Simulation summary

At the r2SCAN meta-GGA level, orthorhombic BaGeO3 shows a K0 of 56 GPa. According to r2SCAN meta-GGA, Mn5Ga (C2/m) has a K0 of 82 GPa. According to r2SCAN meta-GGA, MgFe48Sn15 (Fmm2) has a K0 of 120 GPa. According to r2SCAN meta-GGA, LiZrPd6 (P4/mmm) has a K0 of 150 GPa. At the r2SCAN+U+rVV10 level, Mn2SnCl6 (P-31m) shows a K0 of 42 GPa. At the r2SCAN meta-GGA level, Hf2GeN (P63/mmc) shows a K0 of 181 GPa. At the r2SCAN meta-GGA level, TiTcN2 (Pmmn) shows a K0 of 328 GPa. At the r2SCAN+rVV10 level, GeNb3Te6 (Pnma) shows a K0 of 38 GPa. At the r2SCAN meta-GGA level, MgZr8 (I4/mmm) shows a K0 of 81 GPa. According to r2SCAN meta-GGA, PdTlAs (P4/nmm) has a K0 of 29 GPa. According to r2SCAN meta-GGA, Ti3AlN (Pm-3m) has a K0 of 174 GPa. According to r2SCAN meta-GGA, Ti2SiN (P63/mmc) has a K0 of 193 GPa. According to r2SCAN meta-GGA, Cd24Zn7CrO32 (Cm) has a K0 of 112 GPa. At the r2SCAN meta-GGA level, KNaLaTaO5 (P4/nmm) shows a K0 of 80 GPa. At the r2SCAN+rVV10 level, ordered Cd0.75Zn0.25S (P-43m) shows a K0 of 67 GPa. At the r2SCAN meta-GGA level, ThFe3Al2 (Cmmm) shows a K0 of 108 GPa. At the r2SCAN meta-GGA level, Tm4Ni3Ga (Pmm2) shows a K0 of 85 GPa. At the r2SCAN meta-GGA level, V2MnCo3Ga2 (Pn-3m) shows a K0 of 177 GPa. At the r2SCAN meta-GGA level, Ca3Zn2P4 (C2/m) shows a K0 of 65 GPa. According to r2SCAN meta-GGA, BiRu2O6 (P-31m) has a K0 of 145 GPa. According to r2SCAN meta-GGA, LuMgCrS4 (Imma) has a K0 of 75 GPa. According to r2SCAN meta-GGA, Sc3TcGa2 (P-3m1) has a K0 of 108 GPa. At the r2SCAN meta-GGA level, V5Se4 (C2/m) shows a K0 of 61 GPa. At the r2SCAN meta-GGA level, CoGa15Si16O48 (P31m) shows a K0 of 153 GPa.